Calculated properties

formula	space group	case	expt.	method	remark	result
trigonal Dy₂O₂S (dysprosium oxysulfide)	P3̄m1	-	-	DFT-r2SCAN	4f levels left out	calculated band gap 3.37 eV
monoclinic Zn₃Re₄Si₅O₆N₁₀	Cm	spin-restricted	-	DFT-r2SCAN	-	bulk modulus 232 GPa
orthorhombic Ti₇B₄O₃	Immm	-	-	DFT-r2SCAN	-	calculated band gap 0.00 eV
CuSi2BN4	Pmn21	Fe on B's site	-	r2SCAN, against HSE06's band edges	-	defect's donor level, below the conduction-band bottom 3.53 eV; defect's acceptor level, above the valence-band top 2.24 eV; defect's deepest level, from the nearer band edge 1.86 eV
orthorhombic KNO₃ (potassium nitrate)	Pmmn	-	KNO3 (Pnma): shear modulus = 7.17 GPa, Young's modulus = 18.9 GPa	r2SCAN+rVV10	-	shear modulus 15 GPa; Young's modulus 38 GPa
Rb3Mg4Au3Sb2O12	C2/m	-	-	DFT-HSE06	-	calculated band gap 2.01 eV
cubic Zn₂InCl₅	Fd3̄m	-	-	r2SCAN+rVV10	-	formation energy -1.31 eV/atom
monoclinic BaLaHOF₂	P2₁/m	-	-	r2SCAN+rVV10	-	density 5.64 g/cm³; energy above competing phases 52 meV/atom; cohesive energy 5.52 eV/atom
trigonal NaTh₂Ga₂Ge₂N₂	P3̄m1	-	-	r2SCAN+rVV10	-	density 7.29 g/cm³; energy above competing phases 6 meV/atom; cohesive energy 5.15 eV/atom; states at Fermi level 0.04 per eV per atom
Na2PdSe2	Immm	-	-	DD-RSH-CAM with spin-orbit coupling	-	calculated excess of the least direct gap over the band gap by DD-RSH-CAM 0.96 eV
monoclinic La₉O₉(O₃)(O₂)₄	Cm	-	-	DFT-r2SCAN	-	volume 15.5 Å³/atom
type-I clathrate Ba₄Ag₃Si₂₀(211) surface	-	-	-	DFT-r2SCAN	-	surface energy 0.88 J/m2